rhombohedral N4 Sc4 Ti1 in R-3m, (10-17) slab | r²SCAN | surface energy 1.42 J/m2
rhombohedral In1 Sb1 Te3 in R3m, (01-18) slab | r2SCAN+rVV10 | surface energy 0.34 J/m2
tetragonal Co1 Fe4 in I4/mmm, (101) slab | r²SCAN | surface energy 2.75 J/m2
monoclinic Pd7 Ti3 in C2/m, (401) slab | r²SCAN | surface energy 1.97 J/m2
ε-Ti2N, (110) slab | GGA-PBEsol | surface energy 2.61 J/m2
monoclinic Mo1 O32 Y15 in Cm, (120) slab | r²SCAN (remark: may be polar) | surface energy 0.84 J/m2
Ni5Ir4 in I4/mmm, (100) surface | r²SCAN | surface energy 2.58 J/m2
monoclinic Nb1 Se3 in P21/m, (201) slab | r2SCAN+rVV10 | surface energy 0.19 J/m2
orthorhombic Cr3 Si3 V2 in Ibam, (001) slab | r²SCAN | surface energy 2.01 J/m2
cubic Mg2 Zn11 in Pm-3, (110) slab | r²SCAN | surface energy 1.00 J/m2
triclinic Au3 Bi1 N20 O56 in P-1, (01-1) slab | r2SCAN+rVV10 | surface energy 0.20 J/m2
monoclinic Co1 La16 O16 S8 Se3 in Cm, (001) slab | r²SCAN | surface energy 0.76 J/m2
monoclinic ordered Ba0.875Ca0.125O2 in Cm, (31-1) slab | GGA-PBEsol | surface energy 0.57 J/m2
orthorhombic S2 Se1 Zr2 in Fddd, (012) slab | r²SCAN | surface energy 0.63 J/m2
rhombohedral Bi1 Sb3 Te6 in R3m, (10-17) slab | r2SCAN+rVV10 | surface energy 0.41 J/m2
cubic B1 C4 Cu1 N4 in P-43m, (110) slab | r²SCAN | surface energy 0.29 J/m2